Relaxed structures from a DFT study of P on Rh's site at the intrinsic stacking fault on (111) in Rh (Fm-3m)

They can include metastable forms and reference structures, such as a clean host or a free molecule. Learned potentials proposed many of the starting structures, and made any amorphous part.

A guest at one site (PRh131), relaxed in r2SCAN:
132
Lattice="8.0634 -4.6554 0 0 9.3109 0 0 0 24.1441" pbc="T T T"
Rh 6.735 -2.351 0.003
Rh 4.033 -2.329 -0.002
Rh 2.66 -0.002 0.003
Rh 1.328 2.304 0.003
Rh 4.03 2.327 -0.002
Rh 6.732 2.353 0.003
Rh 0 4.657 -0.002
Rh 5.404 4.654 0.003
Rh 1.331 7.008 0.003
Rh 5.374 -3.103 2.194
Rh 1.329 -0.767 2.181
Rh 4.033 -0.781 2.187
Rh 6.723 -0.773 2.187
Rh 0 1.534 2.181
Rh 2.689 1.552 2.194
Rh 5.371 1.553 2.187
Rh 1.34 3.883 2.187
Rh 4.031 3.875 2.187
Rh 6.735 3.888 2.181
Rh 0 6.206 2.194
Rh 2.693 6.209 2.187
Rh 6.722 -3.881 4.387
Rh 2.688 -1.552 4.383
Rh 5.381 -1.552 4.383
Rh 1.341 0.774 4.387
Rh 4.029 0.772 4.383
Rh 6.717 0.78 4.383
Rh 0 3.104 4.383
Rh 2.683 3.103 4.383
Rh 5.376 3.104 4.383
Rh 1.346 5.436 4.383
Rh 4.034 5.427 4.383
Rh 0 7.762 4.387
Rh 4.027 -2.325 6.573
Rh 6.719 -2.328 6.584
Rh 0 0 6.579
Rh 2.688 0.001 6.584
Rh 5.376 0 6.582
Rh 1.345 2.328 6.584
Rh 4.037 2.331 6.573
Rh 6.72 2.327 6.584
Rh 0 4.65 6.573
Rh 2.688 4.655 6.582
Rh 5.375 4.656 6.584
Rh 1.344 6.982 6.584
Rh 5.373 -3.102 8.77
Rh 1.343 -0.775 8.774
Rh 4.032 -0.776 8.774
Rh 6.72 -0.776 8.774
Rh 0 1.551 8.774
Rh 2.691 1.553 8.77
Rh 5.375 1.552 8.774
Rh 1.344 3.88 8.774
Rh 4.032 3.879 8.774
Rh 6.72 3.88 8.774
Rh 0 6.204 8.77
Rh 2.688 6.207 8.774
Rh 6.72 -3.88 10.964
Rh 2.687 -1.552 10.963
Rh 5.376 -1.553 10.963
Rh 1.344 0.776 10.964
Rh 4.031 0.776 10.963
Rh 6.72 0.776 10.963
Rh 0 3.103 10.963
Rh 2.688 3.103 10.963
Rh 5.376 3.104 10.963
Rh 1.343 5.432 10.963
Rh 4.032 5.432 10.963
Rh 0 7.759 10.964
Rh 5.376 -3.104 13.175
Rh 1.343 -0.776 13.175
Rh 4.031 -0.777 13.175
Rh 6.721 -0.776 13.175
Rh 0 1.551 13.175
Rh 2.687 1.551 13.175
Rh 5.375 1.553 13.175
Rh 1.343 3.879 13.175
Rh 4.032 3.879 13.175
Rh 6.72 3.88 13.175
Rh 0 6.208 13.175
Rh 2.688 6.208 13.175
Rh 6.72 -3.88 15.365
Rh 2.691 -1.553 15.369
Rh 5.376 -1.552 15.364
Rh 1.343 0.776 15.365
Rh 4.032 0.776 15.364
Rh 6.719 0.776 15.364
Rh 0 3.107 15.369
Rh 2.688 3.104 15.364
Rh 5.373 3.102 15.369
Rh 1.344 5.431 15.364
Rh 4.032 5.431 15.364
Rh 0 7.76 15.365
Rh 4.034 -2.329 17.56
Rh 6.72 -2.328 17.556
Rh 0 0 17.561
Rh 2.688 0 17.556
Rh 5.376 0 17.556
Rh 1.344 2.328 17.556
Rh 4.029 2.326 17.56
Rh 6.719 2.328 17.556
Rh 0 4.659 17.56
Rh 2.688 4.655 17.556
Rh 5.376 4.655 17.556
Rh 1.344 6.983 17.556
Rh 5.371 -3.101 19.748
Rh 2.692 1.554 19.748
Rh 0 6.202 19.748
Rh 1.342 -0.775 19.754
Rh 4.029 -0.772 19.757
Rh 6.718 -0.78 19.757
Rh 0 1.549 19.754
Rh 5.38 1.553 19.757
Rh 1.346 3.875 19.757
Rh 4.035 3.883 19.757
Rh 6.722 3.881 19.754
Rh 2.683 6.208 19.757
Rh 2.695 -1.556 21.949
Rh 0 3.112 21.949
Rh 5.368 3.099 21.949
Rh 6.73 -3.886 21.965
Rh 5.372 -1.554 21.951
Rh 1.333 0.77 21.965
Rh 4.032 0.78 21.951
Rh 6.723 0.774 21.951
Rh 2.692 3.101 21.951
Rh 1.34 5.429 21.951
Rh 4.032 5.436 21.951
Rh 0 7.771 21.965
P 0 0 23.998
Rh 5.376 0 24.141
Rh 2.688 4.655 24.141
